{"compound": "ordered NiSe1.5S0.5", "space_group": "#12", "system": "C2/m-type order, 29% pairs of dissimilar atoms", "method": "r²SCAN+D3(BJ)", "ΔH_f [eV per atom]": -0.35}
{"compound": "PtNiMo2", "space_group": "#25", "system": "external pressure of 2 GPa", "method": "HSE03+SOC", "volume per atom [Å³/atom]": 13.9}